Simulation summary

Crystal & Space group & Case & Method & Strain energy [meV/atom] & Half-trace of the in-plane stress tensor (compression negative) [GPa] \\
\hline
Al$_2$NP & P3m1, no. 156 & +2.4% isotropic strain within the (0001) plane & DFT (PBE) & 11.62 & 4.842 \\
ordered Zr$_{0.25}$Ti$_{0.75}$O$_2$ & P$\bar{4}$m2, no. 115 & -2.4% isotropic strain within the (001) plane & PET-MAD-S 1.6+D3(BJ) (machine-learned potential) & 12.14 & -6.706 \\